Simulation summary

## In4GaAlAs6 in C222, point defect Pb_In (site 1 of 2), 1 in 8
DFT (r2SCAN) results
remark: doubtful
substitutional energy: 1.4 eV

## TaRuCu2 in I4/mmm, point defect Ni_Ru, 1 in 9
hybrid DFT (HSE06) results
remark: doubtful: it includes the strain energy of another functional's geometry
substitutional energy: 0.6 eV

## PuOsB4 in Cmmm, (010)-oriented surface, 4.7 Å film
CHGNet 0.3.0 (machine-learned potential) results
remark: not the ground state
surface energy per unit area: 1.5 J m⁻²

## Ca2Au6Sb in P-3m1, (10-10)-oriented surface, 11.0 Å film
hybrid DFT (HSE06) results
electron work function: 3.8 eV

## TiRuIrAl, (110)-oriented film, about 11 Å thick, with In for the outermost Al
DFT-PBEsol results
avg. NN distance r_NN: 2.559 angstrom
thickness excluding van der Waals radii: 9.697 angstrom
distance from a substituted site to the nearest host atom in the film: 2.702 angstrom

## La3RhIn3Sn2 in P-62m
DFT (r2SCAN) results
DOS within ~0.2 eV of E_F: 0.420 states/eV per atom

## V3FeGaSe8 in R3m, neutral V vacancy, 26-atom cell, from the pure elements
r2SCAN+rVV10 results
remark: doubtful: it includes the strain energy of another functional's geometry
defect formation enthalpy ΔH_f: 3.1 eV

## Mg2Pb2SnS5 in R3m, (11-20)-oriented surface, 3.9 Å film
hybrid DFT (HSE06) results
theoretical band gap: 3.1 eV